- TiCu$_4$S$_4$ [I$\bar{4}$2m, tetragonal]: r2SCAN density 4.47 g/cm³, energy above competing phases 86 meV/atom, cohesive energy 4.21 eV/atom